Crystal & Case & Theory & Remark & Passivation reaction energy (negative if exothermic) exchanging atoms with O2 molecules and H2 molecules at a Fermi level at mid-gap of Si0.75Ge0.25 [eV] & ΔE_pass for H2O → 1/2 H2 passivation (exothermic < 0), EF at midgap of Si0.75Ge0.25 [eV] \\
\hline
Si dangling bond (backed by two Si and one O) with added OH near the interface of SiO2 on Si0.75Ge0.25(001) strained to Si & d_int = 0.8 Å (in Si0.75Ge0.25, from interface #2) & HISS & one site in one model; the site was built around H, so may be tight; a lower structure may be missing; not checked against measurements & -4.23 & -1.47 \\